First-principles data

formula; symmetry; method; result
orthorhombic Ac2HfSeS4; Pmc2_1, #26; r2SCAN+rVV10; "D_calc 7.11 g/cc; atomization energy per atom 5.94 eV per atom"
orthorhombic Ca(OH)2·H2O; Pmm2, #25; r2SCAN+D3; V/N 8.4 Å^3/atom